Crystal & Symmetry & Theory & Formation energy [eV/atom] \\
\hline
Ge3Sn3N8 & R3 & GGA-PBE & 0.25 \\
Ca2TiTaO6 & P4/mmm & GGA-PBE & -2.99 \\